Calculated properties

When SnCd3Se4 in I-42m is calculated with DFT (PBEsol), the conduction-band effective mass is 0.30 m₀. When KFeAlH6 in C2 is calculated with DFT (PBEsol), the conduction-band effective mass is 1.40 m₀. We ran r2SCAN+D3(BJ) on an atomically thin sheet of Mo2S3Te in C2/m (thickness of 2 layers) (remark: doubtful) and found that its conduction-band effective mass is 0.65 m₀. We ran r2SCAN+D3(BJ) on an atomically thin sheet of SbSeCl in C2/m (thickness of 4 layers) and found that its conduction-band effective mass is 0.30 m₀. When an atomically thin sheet of WMoSSe3 in P21/m (thickness of 4 layers) is calculated with rVV10 (remark: doubtful), the conduction-band effective mass is 1.14 m₀. We ran DFT (PBEsol) on Cs2GeF2Cl4 in I4/mmm and found that its conduction-band effective mass is 0.74 m₀. When Al5PSbAs3 in Cm is calculated with DFT (PBEsol), the conduction-band effective mass is 0.32 m₀. We ran r2SCAN meta-GGA on Sr2BaCa3N2Sb2 in Fmmm and found that its conduction-band effective mass is 0.17 m₀. We ran HISS on an atomically thin sheet of carborundum in R3m (thickness of 3 layers) and found that its conduction-band effective mass is 0.40 m₀. When MgPdO3 in R-3 is calculated with DFT (PBEsol), the conduction-band effective mass is 1.99 m₀. When ZrTeS4 in P2/m is calculated with HISS+SOC, the conduction-band effective mass is 0.29 m₀. We ran r2SCAN meta-GGA on AlInO3 in C2/m and found that its conduction-band effective mass is 0.31 m₀. We ran DFT (PBEsol) on Ag3PO3 in R3c and found that its conduction-band effective mass is 0.54 m₀. We ran DFT-LDA on K5RbBr6 in Cm and found that its conduction-band effective mass is 0.35 m₀. When YAgSnPbS4 in P2/m is calculated with DFT (PBEsol), the conduction-band effective mass is 0.31 m₀. We ran r2SCAN meta-GGA on Tl4NiPtBr8 in I4/mmm and found that its conduction-band effective mass is 0.98 m₀. When titanium(IV) oxide in C2/c is calculated with DFT (PBEsol), the conduction-band effective mass is 1.41 m₀. As measured, TiO2 (anatase, I41/amd) has an electron mass of 1 m_e (single crystal). When Cd3ZnSTe3 in R3m is calculated with r2SCAN+D3(BJ)-ATM+SOC, the conduction-band effective mass is 0.10 m₀. When an atomically thin sheet of Re2SeTe3 in P-1 (thickness of 2 layers) is calculated with BEEF-vdW, the conduction-band effective mass is 1.18 m₀. When NaPbIrH6 in F-43m is calculated with optB88-vdW, the conduction-band effective mass is 0.48 m₀. When CaAu2SiS4 in I222 is calculated with r2SCAN meta-GGA, the conduction-band effective mass is 0.29 m₀. We ran r2SCAN meta-GGA on RbLiSnBr6 in P312 and found that its conduction-band effective mass is 0.85 m₀. When Na2ThP2 in P-3m1 is calculated with r2SCAN-L, the conduction-band effective mass is 0.71 m₀. We ran DFT-LDA on MgAc2O4 in I4/mmm and found that its conduction-band effective mass is 0.48 m₀. We ran DFT-LDA on Rb2PoCl6 in I4/m and found that its conduction-band effective mass is 0.77 m₀. When CaMoO4 in P2/c is calculated with DFT (PBEsol), the conduction-band effective mass is 1.63 m₀. We ran DFT-LDA on Al3In2P2Sb3 in Imm2 and found that its conduction-band effective mass is 0.08 m₀. When InSiS3 in P-31m is calculated with MS1, the conduction-band effective mass is 0.26 m₀. When BaIn2Ir4Sn4 in I-42m is calculated with r2SCAN+D3(BJ) (remark: doubtful: the gap is so narrow that the bands may be inverted), the conduction-band effective mass is 0.62 m₀. We ran r2SCAN+D3(BJ) on HfSnS4 in C2/c and found that its conduction-band effective mass is 0.60 m₀. When an atomically thin sheet of HfSn2S4Se2 in C2/m (thickness of 3 layers) is calculated with r2SCAN+D3(BJ), the conduction-band effective mass is 0.63 m₀. When Sn2PbMg2Se2Te3 in Immm is calculated with r2SCAN meta-GGA (remark: doubtful), the conduction-band effective mass is 0.28 m₀.